Within r2SCAN on r2SCAN+rVV10 geometries, a surface Ir atom (bonded to 9 Ir, and to C of the adsorbate; 0.2 Å above the adsorbate-free surface's top heavy atom; one of 2 alike) beside reacted W(CO)6 (split into C4O4W (on Ir) and 2 × CO (on Ir)) on clean Ir(111) surface (coverage 0.98 per nm²) (remark: other products may be lower) is found to have an atoms-in-molecules (AIM) charge on Ir in the ground state of 0.10 e and a net Bader charge of the core-ionized iridium atom, core-hole charge included of -0.06 e.